DFT results

compound, space group, system, theory, remark, result, experiment
GdNaGeO₄, Pnma, -, r²SCAN, -, volume 14.2 Å³/atom, -
Cu₂B₂SeS₃, C2, "temperature: 300, mass of: Cu, mass: 107.9", "Boltzmann equation in r2SCAN, with Cu's mass set to 107.9", -, "mean lattice thermal conductivity at 300 K by the Boltzmann equation in r2SCAN, with one element's mass changed 8.53 W/(m K); lattice thermal conductivity in its best direction at 300 K by the Boltzmann equation in r2SCAN, with one element's mass changed 9.37 W/(m K); lattice thermal conductivity in its worst direction at 300 K by the Boltzmann equation in r2SCAN, with one element's mass changed 7.53 W/(m K); ratio of the best direction's lattice thermal conductivity to the worst's at 300 K by the Boltzmann equation in r2SCAN, with one element's mass changed 1.24; mean lattice thermal conductivity with one isotope of each element at 300 K by the Boltzmann equation in r2SCAN, with one element's mass changed 8.67 W/(m K); mean width of the phonons, as a share of their frequency, at 300 K by the Boltzmann equation in r2SCAN, with one element's mass changed 1.83 %", -
BaY₂Te₄O₁₂, P1̄, -, r2SCANh, -, magnetic moment 0.00 μB/atom, -
V₂TiO₄, C2/m, "temperature: 300, mass of: Ti, mass: 12.0", "Boltzmann equation in PET-OMat, on a structure that the potential relaxed and DFT didn't, with Ti's mass set to 12", without scattering by spins, "lattice thermal conductivity along b at 300 K by the Boltzmann equation in a learned potential, with one element's mass changed 12.23 W/(m K); lattice thermal conductivity along c at 300 K by the Boltzmann equation in a learned potential, with one element's mass changed 9.31 W/(m K)", -
patronite VS₄, -, -, r2SCAN+rVV10, -, largest atomic moment 0.96 μB; magnetisation 0.00 T; lead of parallel spins over the best other order -117 meV per magnetic atom, -
Mg₂Rb₂Te₃, Pnma, -, r2SCAN+rVV10, -, bulk modulus 19 GPa, -
Bi₃SbTe₂, C2/c, -, r2SCAN+rVV10, -, density 8.52 g/cm³; energy above competing phases 105 meV/atom; cohesive energy 2.63 eV/atom; states at Fermi level 0.65 per eV per atom, -
GeNb₂O₆, C2/c, -, HSE, -, calculated least direct gap 2.95 eV; density 5.18 g/cm³; energy above competing phases 38 meV/atom, -
SnFeLaSrO₆, P2₁, -, "HSE06, on the structure from r2SCAN+U, of the electrons alone, at long wavelengths", -, refractive index 2.108; birefringence 0.014, -
LaMg4O(BO3)3, Cm, (20-1) surface, r²SCAN, -, surface energy 0.61 J/m2, -
Y₂BaTe₄, Pnma, -, HSE, -, calculated band gap 1.44 eV, -
CuTb₂KTe₄, Cmcm, -, HSE, with a line 84% as strong at 53 cm⁻¹, frequency of the strongest Raman line in HSE06 142 cm⁻¹, -
orthorhombic MgSiN₂, Pna2₁, -, "r2SCAN with independent particles and HSE06's gap, where absorption reaches 1 per μm", "by direct transitions alone, 0.61 eV above the indirect gap", photon energy at which absorption reaches 1 per μm 6.16 eV, -
Sr₂F₅, R3m, -, r²SCAN, -, formation energy -3.59 eV/atom, -
Ga₃Mg₅K, Cmcm, -, r²SCAN, -, magnetic moment 0.00 μB/atom, -
Be₅Te₃Se₂, C2, "temperature: 300, mass of: Se, mass: 127.6", "Boltzmann equation in r2SCAN+rVV10, with Se's mass set to 127.6", -, "share of the lattice thermal conductivity that is tunnelling between modes at 300 K by the Boltzmann equation in r2SCAN, with one element's mass changed 0.47 %; share of the heat-carrying phonons' scattering that is by four-phonon collisions at 300 K by the Boltzmann equation in r2SCAN, with one element's mass changed 6.5 %; free path beyond which half of the heat is carried at 300 K by the Boltzmann equation in r2SCAN, with one element's mass changed 116.4 nm; lattice thermal conductivity along a at 300 K by the Boltzmann equation in r2SCAN, with one element's mass changed 54.49 W/(m K); lattice thermal conductivity along b at 300 K by the Boltzmann equation in r2SCAN, with one element's mass changed 53.86 W/(m K); lattice thermal conductivity along c at 300 K by the Boltzmann equation in r2SCAN, with one element's mass changed 54.47 W/(m K)", -
popovite (Cu₅O₁₀As₂), -, -, "HSE06, on the structure from r2SCAN+U", -, electronic permittivity in HSE06 3.91, -
GeSiTe₃, R3̄, -, HSE, -, formation energy -0.10 eV/atom, -
Hg₂TeO₅, Pna2₁, -, "a photodiode's simulation (drift-diffusion, with HSE06's gap and AMSET on r2SCAN's bands)", -, quantum efficiency at 248 nm 100 %, -
Zn₄Pt₂Y, I4/mmm, (211) slab, r²SCAN, -, surface energy 1.17 J/m2, -
Nb₄Ti₃Ba₈O₂₄, P3m1, -, r²SCAN, -, formation energy -3.27 eV/atom, -
columbite-type V₂NiO₆, Pbcn, -, r2SCAN+U, -, bulk modulus 168 GPa, -
Rh₂SrSb₂, P4/nmm, (100) slab, r2SCAN+rVV10, -, surface energy 0.95 J/m2, -
cubic GaAs, -, (100) slab, r2SCAN+rVV10, -, surface energy 1.11 J/m2, "GaAs (zinc-blende, F-43m): surface energy = 0.86 J/m² ((110) face)"